Simulation summary

Calculations on RbSnCO3F (space group P3m1) with PBE yield a density ρ of 3.75 g/cm^3, a formation energy with respect to competing phases of -1 meV/atom and an E_coh of 4.95 eV atom⁻¹. With r2SCAN, we obtain for AuSb4 (space group R-3m) a density ρ of 8.25 g/cm^3, a formation energy with respect to competing phases of 32 meV/atom, an E_coh of 2.72 eV atom⁻¹ and a N(EF) of 0.33 per eV per atom. Calculations on Ga4Ir4La3 (space group I-43m) with r2SCAN yield a density ρ of 10.61 g/cm^3, a formation energy with respect to competing phases of 25 meV/atom, an E_coh of 5.51 eV atom⁻¹ and a N(EF) of 0.61 per eV per atom. With PBE, we obtain for Au2ThGe2 (space group I4/mmm) a density ρ of 12.29 g/cm^3, a formation energy with respect to competing phases of 38 meV/atom, an E_coh of 4.42 eV atom⁻¹ and a N(EF) of 0.43 per eV per atom. Calculations on Bi4Pd2Rh3Dy4 (space group P-43m) with r2SCAN yield a density ρ of 11.17 g/cm^3 and a N(EF) of 0.684 per eV per atom. With r2SCAN, we obtain for ZnF2 (space group C2/m) a density ρ of 4.78 g/cm^3, a formation energy with respect to competing phases of 30 meV/atom and an E_coh of 3.64 eV atom⁻¹. In the lab, ZnF2 (P42/mnm) shows a cohesive energy of 3.63 eV per atom (heats of formation). In the lab, ZnF2 (tetragonal, P42/mnm) shows a density of 4.84 g/cm³. Calculations on LiSrP (space group Pnma) with r2SCAN+rVV10 yield a density ρ of 3.24 g/cm^3, a formation energy with respect to competing phases of -68 meV/atom and an E_coh of 3.53 eV atom⁻¹. With r2SCAN+rVV10, we obtain for Cu3RbS2 (space group C2/m) a density ρ of 5.18 g/cm^3, a formation energy with respect to competing phases of 18 meV/atom and an E_coh of 3.80 eV atom⁻¹.